DFT results

1. clean monoclinic HfO<sub>2</sub>(-111) surface, C atom (in C8H24N4Ta; bonded to 3 H and N; one of 8 alike) of the adsorbed product of the step Ta(NMe2)5 → Ta(NMe2)4* + NMe2*, coverage 0.76 per nm²: r²SCAN ΔSCF on r²SCAN+rVV10 geometries (remark: its lab check passed, but had no case like this; the product may have lower forms) core-level C 1s binding energy (from the vacuum level of the adsorbate-free surface, calibrated to one measured line) 290.92 eV
2. bare Ru(0001), C atom (bonded to O and 3 C; one of 4 alike) of intact adsorbed Hf(OtBu)4, coverage 0.63 per nm²: r²SCAN ΔSCF on r²SCAN+rVV10 geometries (remark: its lab check passed, but had no case like this) core-level C 1s binding energy (from the Fermi level, calibrated to one measured line) 286.51 eV
3. α-cristobalite SiO2(101) with 4.9 single silanols per nm², C atom (in CH3AlClO3; bonded to 2 H, O and Al) of the adsorbed product of the step O-AlMeCl* + O3 → O-AlCl(CH2-OOOH)* (earlier: AlMe2Cl monomer binds at O-H and loses Me as CH4), coverage 0.61 per nm²: PBEsol ΔSCF on r²SCAN+rVV10 geometries (remark: its lab check passed, but had no case like this; the product may have lower forms) core-level C 1s binding energy (from the vacuum level of the adsorbate-free surface, calibrated to one measured line) 291.10 eV
4. bare Ir(111), C atom (in C7H9; bonded to 3 C, and to Ir of the surface) of the adsorbed product of the step Ru(EtCp)2 → Ru(EtCp)* + EtCp*, coverage 0.98 per nm²: PBEsol ΔSCF on r²SCAN+rVV10 geometries (remark: its lab check passed, but had no case like this; the product may have lower forms) core-level C 1s binding energy (from the Fermi level, calibrated to one measured line) 284.50 eV